| Formula | Space group | System | Theory | Remark | Result |
|---|---|---|---|---|---|
| As2LaPd2Sr | P-3m1 | Na on the Sr site, 1 in 4 | BLYP | doubtful | D(E) averaged from about 0.4 eV below to about 0.4 eV above E_F 0.375 states/eV per atom |
| HgZn2Se2Te | P3m1 | (11-20) surface, 4.2 Å film | BLYP+D3 | doubtful: it includes the strain energy of another functional's geometry | surface formation energy 0.42 J m⁻² |
| Ta12TiW2Zr | Fm-3 | - | DFT (r2SCAN) | - | volume 18.3 Å³/atom |
| CrIr5 | P-62m | - | SevenNet-l3i5 (machine-learned potential) | - | frequency of the lowest Γ-point optical mode (negative values denote imaginary frequencies) 97.11 cm⁻¹ |
| BaCu2GeS4 | P3121 | neutral interstitial H, 24-atom cell, from the pure elements | PET-OMat-S (machine-learned potential) | - | ΔE_f 0.93 eV |
| GaNiPtRh(110) slab | F-43m | 6.3 Å film | PET-OMat-S (machine-learned potential) | - | surface formation energy 1.49 J m⁻² |
| AlCoIr4Pt6 | Amm2 | - | DFT (LDA) | not the ground state | magnetic moment 0.19 Bohr magnetons per atom |
| CoTi2Zn(110) slab | P4/mmm | 10.6 Å film | DFT (PBEsol) | - | vacuum work function 4.25 eV |
| TaRu5Al4 | P4/mmm | neutral Al-on-Ta antisite, 40-atom cell, from the pure elements | DFT (PBEsol) | - | ΔE_f -0.48 eV |
| Ni3AgIn2 | P-6m2 | Zn substituting for In (6-fold site), 1 in 12 | BLYP | doubtful: it includes the strain energy of another functional's geometry | substitution energy E_sub 0.12 eV |
| NiPd5(10-10) slab | R32 | 4.0 Å film | DFT (PBEsol) | - | vacuum work function 4.71 eV |
| MgCdSeTe | I212121 | - | DFT (PBEsol) | - | compression modulus 43 GPa |
| Ba2O9PbSc4 | R-3m | - | MACE-MPA-0+D3(BJ) (machine-learned potential) | - | formation energy -3.19 eV atom⁻¹ |
| Ta5Nb3C8 | R-3m | - | DFT (r2SCAN) | - | formation energy -0.73 eV atom⁻¹ |
| AgLuTe2(11-20) slab | P-3m1 | 10.6 Å film | DFT (LDA) | - | E_vac − E_VBM 5.33 eV |
| wurtzite zinc selenide | P63mc | Sn on the Zn site, 1 in 18 | WC | doubtful: it includes the strain energy of another functional's geometry | substitution energy E_sub 1.56 eV |